DFT results

At the r2SCAN level, the (100) face of AgSbS₂ (silver antimony sulfide) (P4mm) (5.5 Å thin film) shows an IP of 5.4 eV. At the HSEsol level, a slab model of the (112̄0) surface of SrGeF (≈8-Å-thick layer, indices in the ordered crystal's lattice basis) shows an IP of 3.5 eV. At the rVV10+SOC level, a two-dimensional crystal of NpO₂F₂ (neptunyl(VI) fluoride) (R3̄m) (1-layer) shows an IP of 7.5 eV. According to optB86b-vdW, the (010) face of SrCuBiS₃ (P2₁/m) (7.9 Å thin film) has an IP of 4.6 eV. According to HSE06, the (112̄0) face of ordered CaAuAs₀.₅Sb₀.₅ (P3m1) (6.8 Å thin film) has an IP of 4.8 eV. At the r²SCAN+D3(BJ) level, a two-dimensional crystal of tolbachite (cupric chloride) (3 ML) shows an IP of 7.1 eV. According to HLE16, the (100) surface of GaAl2P2Sb (I-4m2) (8.0 Å film) has an IP of 6.1 eV. According to r2SCAN, the (112̄0) face of ordered Sr₀.₅Ca₀.₅ZnSi (P3̄m1) (10.5 Å thin film) has an IP of 3.6 eV. According to HSE06, the (100) surface of Al2BP2As (I-4m2) (9.1 Å film) has an IP of 5.4 eV. According to r2SCAN, the (100) surface of ZrSnS4 (P21) (18.7 Å film) has an IP of 6.8 eV. At the HSE12s level, the (112̄0) face of LaSF (lanthanum fluoride sulfide) (P6̄m2) (16.4 Å thin film) shows an IP of 5.8 eV. At the PBEsol level, the (100) face of ordered Hg₀.₅Zn₀.₅Te (Pmn2₁) (8.9 Å thin film) shows an IP of 5.1 eV. According to vdW-DF-cx, the (100) face of Zn₂TaN₃ (Cmc2₁) (14.6 Å thin film) has an IP of 5.7 eV. According to LDA, the (112̄0) face of KCuTe (P6̄m2) (11.0 Å thin film) has an IP of 4.1 eV. At the r2SCAN level, the (101̄0) face of Cs₄BeP₂ (R3̄m) (5.2 Å thin film) shows an IP of 1.2 eV. At the HSE06 level, the (110) face of Ti₂Pt₂GaSb (I4̄2d) (10.7 Å thin film) shows an IP of 4.3 eV. At the HSE12 level, the (101̄0) face of Cs₂KI₃ (P3̄m1) (13.6 Å thin film) shows an IP of 6.2 eV. According to HISS, the (112̄0) face of Li₄SrAs₂ (R3̄m) (6.6 Å thin film) has an IP of 4.3 eV. According to HSE06, a two-dimensional crystal of BiSbSeTe₂ (remark: doubtful) has an IP of 5.6 eV. At the LDA level, the (101̄1) face of Ba₂SrSb₂ (P3̄m1) (12.3 Å thin film) shows an IP of 3.0 eV. At the r²SCAN+SOC level, the (010) face of Si₃CSn₂ (Cm) (3.8 Å thin film) shows an IP of 4.9 eV. At the LAK level, the (010) face of ordered AgCl₀.₅Br₀.₅ (Fmm2) (17.7 Å thin film) shows an IP of 6.4 eV. At the HSE06 level, the (10-11) surface of Ca2PbBr6 (P-31m) (9.0 Å film) shows an IP of 7.6 eV. According to HSE06+D3, a two-dimensional crystal of ZnPSeS₂ (C2/m) (2 ML) has an IP of 6.5 eV. At the BEEF-vdW level, the (100) face of Na₂PtTe₂ (Cmc2₁) (7.8 Å thin film) shows an IP of 4.6 eV. At the LDA level, the (100) face of Ca₂AsH (P4/nmm) (10.9 Å thin film) shows an IP of 3.2 eV. At the HSE06 level, a slab model of the (112̄0) surface of KZnP (approximately 8 Å thick, with Na on the outermost K sites) shows an IP of 5.1 eV. At the HISS+SOC level, a slab model of the (010) surface of ScAlO₃ (scandium aluminate) (about 8 Å thick, orientation given in the ordered crystal's axes, with gallium in place of the outermost scandium) shows an IP of 8.0 eV. According to PBEsol+U, the (001) face of MgV₂O₆ (magnesium metavanadate) (C2/c) (8.1 Å thin film) has an IP of 7.9 eV. According to r2SCAN, the (112̄0) face of Ga₃BN₂P₂ (P3m1) (5.0 Å thin film) has an IP of 5.6 eV. At the PBEsol level, the (11-20) surface of CuBiS2 (R-3m) (4.2 Å film) shows an IP of 5.2 eV. According to r²SCAN+rVV10, the (100) face of Na₂ZnPH (P2₁/m) (6.0 Å thin film) has an IP of 2.2 eV.